First-principles data

Task: estimate the rev-vdW-DF2 result for a sheet of NaCN4H3O (space group Pmma) (2 layers).
Answer: cleavage energy E_cl 0.90 J m⁻²

Q: What does r2SCAN+D3(BJ) give for a freestanding sheet of Hf3Zr2S2Se8 (space group Cm, monoclinic) (number of layers: 1)?
A: The cleavage energy E_cl is 0.34 J m⁻².

Q: What does SevenNet-0+D3(BJ) (machine-learned potential) give for a sheet of Sb6SSe3Te5 (space group Cm) (1 layer)?
A: The cleavage energy E_cl is 0.42 J m⁻².

Q: What does r2SCAN+D3(BJ) give for a sheet of Ga4Se3S (space group Cm) (2 layers)?
A: The cleavage energy E_cl is 0.27 J m⁻².